r2SCAN run on Si at the Σ5 (310)[001] symmetric tilt grain boundary in bcc Mo, substituting for Mo, 3.19 solute atoms per nm² (remark: the solute changed the boundary's structure) finished: nearest-neighbor Si-Mo distance (shortest) = 2.49 Å, silicon solute charge by Bader partitioning = -0.63 e, additional expansion perpendicular to the boundary plane vs. the clean boundary = -0.13 Å